[r²SCAN+rVV10] HgSe0.238Te0.762 in P3221, random alloy: ΔE_mix = 7.2 meV atom⁻¹, ΔH_mix/[x(1 − x)] = 0.079 eV per shared site, mass density = 8.82 g/cm^3, relative volume of mixing ΔV_mix/V_Vegard = 0.5 %
[r²SCAN+rVV10] BN0.929As0.071 in P63/mmc, random alloy (remark: The cell didn't keep the structure that is given, since its atoms moved up to 2.0 Å from their sites and it was strained by 18%, so its values are those of a distorted form): ΔE_mix = 78.7 meV atom⁻¹, ΔH_mix/[x(1 − x)] = 2.374 eV per shared site, mass density = 2.16 g/cm^3, relative volume of mixing ΔV_mix/V_Vegard = 24.8 %
[DFT (r2SCAN)] AlN0.031As0.969 in F-43m, random solid solution: ΔE_mix = 29.4 meV atom⁻¹, ΔH_mix/[x(1 − x)] = 1.975 eV per shared site, mass density = 3.72 g/cm^3, relative volume of mixing ΔV_mix/V_Vegard = -0.2 %
[DFT (r2SCAN)] Cr0.778V0.222Si2 in P6222, random solid solution: ΔE_mix = 9.0 meV atom⁻¹, ΔH_mix/[x(1 − x)] = 0.156 eV per shared site, net spin magnetic moment per atom = 0.07 μ_B/atom, mass density = 5.06 g/cm^3, relative volume of mixing ΔV_mix/V_Vegard = 0.2 %
[DFT (r2SCAN)] CdSiP0.214As1.786 in I-42d, random solid solution: ΔE_mix = 2.0 meV atom⁻¹, ΔH_mix/[x(1 − x)] = 0.041 eV per shared site, mass density = 4.93 g/cm^3, relative volume of mixing ΔV_mix/V_Vegard = 0.0 %
[r²SCAN+rVV10] Mn0.267Al0.733Sb in F-43m, random solid solution: ΔE_mix = 22.5 meV atom⁻¹, ΔH_mix/[x(1 − x)] = 0.231 eV per shared site, net spin magnetic moment per atom = 0.53 μ_B/atom, mass density = 4.43 g/cm^3, relative volume of mixing ΔV_mix/V_Vegard = 0.1 %
[DFT (r2SCAN)] Nb0.25V0.75Pt2 in Immm, random solid solution: ΔE_mix = 4.6 meV atom⁻¹, ΔH_mix/[x(1 − x)] = 0.073 eV per shared site, mass density = 16.8 g/cm^3, relative volume of mixing ΔV_mix/V_Vegard = 0.1 %
[DFT (r2SCAN)] Mn0.25Ta0.75B2 in P6/mmm, random solid solution: ΔE_mix = -12.1 meV atom⁻¹, ΔH_mix/[x(1 − x)] = -0.194 eV per shared site, mass density = 10.53 g/cm^3, relative volume of mixing ΔV_mix/V_Vegard = 2.3 %